Simulation summary

Task: estimate the r2SCAN+rVV10 result for one H2 molecule in GeO₂ glass (at one cell's bottleneck, in a ring of 8 Ge and 8 O atoms, centred 2.21 Å from the nearest atom of the undisturbed glass, closest contact H to O 2.07 Å) (remark: a learned potential made the glass).
Answer: site-to-site jump distance across the barrier 5.3 angstrom, largest net atomic displacement in the glass network on barrier crossing 0.1 angstrom, single-hop migration barrier from the shallower site (coarser settings) 0.33 eV and single-hop migration barrier from the deeper site (coarser settings) 0.36 eV